At the PET-OMat-S (machine-learned potential) level, Sr₂HfSe₄ in Pbam shows a ΔE_f of -1.71 eV/atom.
According to PET-MAD-S 1.6 (machine-learned potential), ordered TaAs₀.₅P₀.₅ in Cm has a ΔE_f of -0.83 eV/atom.
According to DFT-r2SCAN, InAlGaP₃ in Cc has a ΔE_f of -0.54 eV/atom.
According to MS-B86bl, Ti2LiAl3 in Cmmm (remark: doubtful: it includes the strain energy of another functional's geometry) has a ΔE_f of -0.30 eV/atom.
At the RPA@r²SCAN level, Ta₅W in P4/mmm shows a ΔE_f of -0.02 eV/atom.
At the DFT (LDA) level, MgYCuZn in F4̄3m shows a ΔE_f of -0.28 eV/atom.
At the DFT-PBEsol level, TiMoPtAl in Pmmm shows a ΔE_f of -0.65 eV/atom.
At the DFT (LDA) level, BaSr5Si2O10 in Fmm2 (remark: doubtful: it includes the strain energy of another functional's geometry) shows a ΔE_f of -3.37 eV/atom.